Simulation summary

trigonal Zn3MgS2Se2 (P3m1), neutral Zn interstitial, 64-site supercell; SOGGA (remark: doubtful); total magnetic moment per cell 0.190 μB; highest spin moment of any atom 0.046 μB
CaZrO3 (Cmcm); r2SCAN+D3(BJ); computed E_g 3.5 eV
6R-TaS2 (R3m), Na at the Ta position (site 2 of 2), 1-in-8 replacement; PET-OMAD-S (machine-learned potential) (remark: doubtful: it includes the strain energy of another functional's geometry); substitution energy E_sub 3.7 eV
monoclinic Mo4ZrHfO16 (Pm); TM (remark: doubtful: it includes the strain energy of another functional's geometry); E_mix (ref. ZrMo2O8 and HfMo2O8, both Pmn21) 0.058 meV/atom